r²SCAN gives YAl3N4 (Cmmm) a bulk modulus B_0 of 230 GPa.

SevenNet-0 (machine-learned potential) predicts that Mg2Zn2SiGeO8 (Imm2) has a bulk modulus B_0 of 172 GPa.

PET-MAD-S 1.6 (machine-learned potential) predicts that Cu12Sn2SiGe (Fmm2) has a bulk modulus B_0 of 120 GPa.

WC predicts that ZrTaC2 (P4/mmm) has a bulk modulus B_0 of 292 GPa.

r²SCAN predicts that ScTaO4 (Pc) has a bulk modulus B_0 of 169 GPa.

r²SCAN gives GaAl3Sb2As2 (Pm) a bulk modulus B_0 of 64 GPa.

PET-OMAD-S (machine-learned potential) predicts that NbAsP (C2/m) has a bulk modulus B_0 of 138 GPa.

MACE-MPA-0 (machine-learned potential) gives LaY3P4 (I4/mmm) a bulk modulus B_0 of 84 GPa.

MACE-MPA-0+D3(BJ) (machine-learned potential) predicts that Mg3Cd3SeTe5 (Cm) has a bulk modulus B_0 of 39 GPa.

PBE+D3(BJ) gives IrAsI (P3m1) a bulk modulus B_0 of 64 GPa.

SevenNet-0 (machine-learned potential) gives Lu2TaNbO8 (P2) (remark: doubtful: it relaxed to a cell whose proportions differ from the given one's by over 8%) a bulk modulus B_0 of 115 GPa.

MACE-MPA-0+D3(BJ) (machine-learned potential) predicts that Hf2Zr2S3Se5 (P3m1) has a bulk modulus B_0 of 36 GPa.